N₇Sc₆Y (C2/m) / r2SCAN / theoretical widest gap near the Fermi level: 0.387 eV / theoretical gap between filled and empty levels: 0.387 eV